Simulation summary

| compound | case | method | ground-state spin multiplicity |
|---|---|---|---|
| gaseous Ir(OMe)3 | name: trimethoxoiridium | ωB97M-V//ωB97X-D3(BJ) | 1 |
| gaseous FeCl3 | - | ωB97M-V//PBE0-D3(BJ) | 6 |
| gaseous WCpH2⁺ | cation of: (cyclopentadienyl)dihydridotungsten | ωB97M-V//ωB97X-D3(BJ) | 3 |
| gaseous Rh(MeCp)(CO)⁺ | cation of: carbonyl(methylcyclopentadienyl)rhodium | ωB97M-V//ωB97X-D3(BJ) | 2 |
| gaseous Mo(N2)⁻ | anion of: (dinitrogen)molybdenum | ωB97M-V//ωB97X-D3(BJ) | 6 |
| gaseous RhOI2⁺ | rearranged, cation of: diiodooxorhodium | ωB97M-V//ωB97X-D3(BJ) | 3 |
| gaseous Rh(MeCp)(chd) | chd: 1,3-cyclohexadiene | ωB97M-V//PBE0-D3(BJ) | 1 |
| gaseous Ir(hfac)⁺ | cation of: (hexafluoroacetylacetonato)iridium | ωB97M-V//ωB97X-D3(BJ) | 2 |
| gaseous CoCp(CNMe)⁺ | cation of: (cyclopentadienyl)(methyl isocyanide)cobalt | ωB97M-V//ωB97X-D3(BJ) | 4 |
| gaseous RuCpI(CO)2 | - | ωB97M-V//PBE0-D3(BJ) | 1 |
| gaseous Ir(EtCp)(chd) | chd: 1,3-cyclohexadiene | ωB97M-V//PBE0-D3(BJ) | 1 |
| gaseous VCl3(hmds) | hmds: bis(trimethylsilyl)amido | ωB97M-V//PBE0-D3(BJ) | 2 |